With HSE06, we obtain for a germanium-for-aluminum substitution next to a zinc-for-aluminum substitution in α-Al2O3 (charge +1, spin 1/2, about C1 symmetry, nucleus: O with 3 Al at 1.86 to 1.95 Å and 1 Zn at 1.92 Å, 3.93 Å from the atom with the most spin) a ¹⁷O Fermi contact term of -23.0 MHz, an axial component of the ¹⁷O hyperfine tensor, (A∥ − A_iso)/2 of -28.4 MHz, an electric quadrupole interaction constant eQV_zz/h of O-17 of -4.22 MHz, an EFG asymmetry (V_xx − V_yy)/V_zz of 0.74, a Voronoi spin population of the atom of 0.166 electrons and a site-projected net spin of s character (PAW sphere) of 0.004 electrons.
Calculations on a nitrogen-for-oxygen substitution next to an interstitial lithium atom in monoclinic Ga2O3 (charge +1, spin 1/2, on the O site with 3 Ga at a mean 1.87 Å, about C1 symmetry, nucleus: O with 3 Ga at 1.84 to 1.96 Å, 2.69 Å from the atom with the most spin) with DD-PBE0 on HSE06 geometries yield a ¹⁷O Fermi contact term of -19.9 MHz, an axial component of the ¹⁷O hyperfine tensor, (A∥ − A_iso)/2 of -8.64 MHz, an electric quadrupole interaction constant eQV_zz/h of O-17 of 5.71 MHz and a Voronoi spin population of the atom of 0.048 electrons.
With r²SCAN on HSE06 geometries, we obtain for Sc on Hf's site next to W on Hf's site in monoclinic HfO2 (P21/c) (charge 0, spin 1/2, about C1 symmetry, nucleus: O with 1 W at 1.92 Å and 2 Hf at 2.15 to 2.18 Å, 1.92 Å from the atom with the most spin) (remark: in a test radical the isotropic part was over 25% off the all-electron value) a ¹⁷O Fermi contact term of -0.29 MHz and an axial component of the ¹⁷O hyperfine tensor, (A∥ − A_iso)/2 of -5.56 MHz.
Calculations on an aluminum-for-hafnium substitution next to a nitrogen-for-oxygen substitution in ordered Hf0.5Zr0.5O2 (No. 7) (polar orthorhombic phase, Hf and Zr in alternate (001) planes, charge -1, spin 1/2, on the O site with 2 Hf and 1 Zr at a mean 2.11 Å, about C1 symmetry, nucleus: O with 1 Al at 1.99 Å, 1 Hf at 2.01 Å and 1 Zr at 2.14 Å, 2.64 Å from the atom with the most spin) with PBEsol on HSE06 geometries (remark: this charge is never the stable one) yield a ¹⁷O Fermi contact term of -7.04 MHz, an axial component of the ¹⁷O hyperfine tensor, (A∥ − A_iso)/2 of -6.12 MHz and a Voronoi spin population of the atom of 0.037 electrons.
Calculations on a boron-for-magnesium substitution next to a gallium-for-magnesium substitution in MgO (No. 225) (charge +1, spin 1/2, about Cs symmetry, nucleus: O with 1 B at 1.53 Å and 5 Mg at 2.09 to 2.39 Å, 1.53 Å from the atom with the most spin) with DD-PBE0 on HSE06 geometries (remark: this charge is never the stable one) yield a ¹⁷O Fermi contact term of -61.9 MHz, an axial component of the ¹⁷O hyperfine tensor, (A∥ − A_iso)/2 of -6.45 MHz, an electric quadrupole interaction constant eQV_zz/h of O-17 of -4.29 MHz and a Voronoi spin population of the atom of 0.045 electrons.
Calculations on a fluorine-for-oxygen substitution next to an yttrium-for-zirconium substitution in monoclinic ZrO2 (charge -1, spin 1/2, on the O site with 3 Zr at a mean 2.09 Å, about C1 symmetry, nucleus: O with 4 Zr at 2.14 to 2.30 Å, 2.14 Å from the atom with the most spin) with PBEsol on HSE06 geometries yield a ¹⁷O Fermi contact term of 1.39 MHz, an axial component of the ¹⁷O hyperfine tensor, (A∥ − A_iso)/2 of -5.51 MHz, an electric quadrupole interaction constant eQV_zz/h of O-17 of 0.32 MHz and a Voronoi spin population of the atom of 0.066 electrons.
With r²SCAN on HSE06 geometries, we obtain for a silver-for-zinc substitution next to a vacancy on the zinc sublattice in zincite (ZnO) (charge +1, spin 1, about C1 symmetry, nucleus: O with 3 Zn at 2.02 to 2.03 Å, 3.65 Å from the atom with the most spin) (remark: the ground state is unsure; in a test radical the isotropic part was over 25% off the all-electron value) a ¹⁷O Fermi contact term of -31.4 MHz and an axial component of the ¹⁷O hyperfine tensor, (A∥ − A_iso)/2 of -37.7 MHz.
With DD-PBE0 on HSE06 geometries, we obtain for a ruthenium-for-titanium substitution in tetragonal SrTiO3 (No. 140) (charge +2, spin 1, about C1 symmetry, nucleus: O with 1 Ru at 1.86 Å, 1 Ti at 2.16 Å and 2 Sr at 2.70 to 2.74 Å, 1.86 Å from the atom with the most spin, mean of 2 alike) (remark: some of the distortion may be the host's own) a ¹⁷O Fermi contact term of -2.97 MHz, an axial component of the ¹⁷O hyperfine tensor, (A∥ − A_iso)/2 of -10.5 MHz, an electric quadrupole interaction constant eQV_zz/h of O-17 of 3.10 MHz and a Voronoi spin population of the atom of 0.100 electrons.
Calculations on a tungsten-for-indium substitution in InGaZnO4 (No. 10) (Ga and Zn ordered in rows, charge +1, spin 1, on the In site with 6 O at a mean 2.19 Å, about C2h symmetry, nucleus: O with 1 W at 2.02 Å, 1 Zn at 2.04 Å and 2 In at 2.19 to 2.25 Å, 2.02 Å from the atom with the most spin, mean of 4 alike) with PBEsol on HSE06 geometries (remark: sensitive to the k-mesh) yield a ¹⁷O Fermi contact term of -4.55 MHz, an axial component of the ¹⁷O hyperfine tensor, (A∥ − A_iso)/2 of -2.31 MHz, an electric quadrupole interaction constant eQV_zz/h of O-17 of 0.40 MHz and a Voronoi spin population of the atom of 0.049 electrons.
With HSE06, we obtain for a calcium-for-yttrium substitution next to a vacancy on the oxygen sublattice in cubic Y2O3 (charge 0, spin 1/2, on the Y site with 6 O at a mean 2.28 Å, about C1 symmetry, nucleus: O with 4 Y at 2.22 to 2.36 Å, 2.22 Å from the atom with the most spin) a ¹⁷O Fermi contact term of -11.5 MHz, an axial component of the ¹⁷O hyperfine tensor, (A∥ − A_iso)/2 of -2.89 MHz, an electric quadrupole interaction constant eQV_zz/h of O-17 of 0.81 MHz, an EFG asymmetry (V_xx − V_yy)/V_zz of 0.64, a Voronoi spin population of the atom of 0.048 electrons and a site-projected net spin of s character (PAW sphere) of 0.001 electrons.
With DD-PBE0 on HSE06 geometries, we obtain for Ni on Sn's site in rutile SnO2 (P42/mnm) (charge -1, spin 3/2, about D2h symmetry, nucleus: O with 1 Ni at 2.01 Å and 2 Sn at 2.05 Å, 2.01 Å from the atom with the most spin, mean of 2 alike) (remark: the ground state is unsure) a ¹⁷O Fermi contact term of -24.7 MHz, an axial component of the ¹⁷O hyperfine tensor, (A∥ − A_iso)/2 of -4.18 MHz, an electric quadrupole interaction constant eQV_zz/h of O-17 of 6.09 MHz and a Voronoi spin population of the atom of 0.132 electrons.